tetragonal (P42/nmc) Hf0.5Zr0.5O2 with N on 1.56% of the anion sites and F on 1.56% of the anion sites, stress-free, Hf₁₆Zr₁₆O₆₂NF SQS supercell, one configuration | DFT-LDA (remark: not checked against measurements) | direction-averaged optical permittivity: 5.42